Simulation summary

amorphous InGaZnO₄ generated with a cooling rate of 270 K/ps, O atom (neighbours Ga at 1.85 Å (which has 3 O), Zn at 1.94 Å (4 O), In at 2.19 Å (6 O), Zn at 2.34 Å (4 O); 2.92 Å from the defect) at an O vacancy (charge +1; the missing O was bonded to 2 Ga and 1 Zn; nearest metals Ga at 1.8 Å, Ga at 2.0 Å, Zn at 2.5 Å, Zn at 3.1 Å and In at 3.3 Å) by HSE06 on r2SCAN geometries (remark: a learned potential made the glass; this form is never the stable one in HSE06) → integrated s spin density within the atom's PAW sphere 0.003 electrons, n_p↑ − n_p↓ within the atomic PAW sphere 0.035 electrons
amorphous phase of In-Ga-Zn-O with 2:1:2 cation stoichiometry, O atom (neighbours Ga at 1.87 Å (which has 3 O), Ga at 1.97 Å (5 O), Zn at 2.06 Å (4 O), Zn at 2.35 Å (4 O); 2.5 Å from the defect) at an O vacancy (charge +1; the missing O was bonded to 2 Ga and 1 Zn; nearest metals Ga at 1.6 Å, Zn at 2.2 Å, Ga at 2.7 Å, Zn at 2.9 Å and Ga at 3.4 Å) by HSE06 on r2SCAN geometries (remark: a learned potential made the glass; this form is never the stable one in HSE06) → integrated s spin density within the atom's PAW sphere 0.006 electrons, n_p↑ − n_p↓ within the atomic PAW sphere 0.043 electrons
amorphous phase of In-Ga-Zn-O with 2:1:3 cation stoichiometry, O atom (neighbours In at 2.05 Å (which has 5 O), In at 2.07 Å (5 O), In at 2.23 Å (6 O); 2.62 Å from the defect) at an O vacancy (charge +1; the missing O was bonded to 3 In and 1 Zn; nearest metals Zn at 1.9 Å, In at 2.1 Å, In at 2.6 Å, In at 2.6 Å and In at 3.2 Å) by HSE06 on r2SCAN geometries (remark: a learned potential made the glass; it may ionize in a larger cell; this form is never the stable one in HSE06) → integrated s spin density within the atom's PAW sphere 0.003 electrons, n_p↑ − n_p↓ within the atomic PAW sphere 0.068 electrons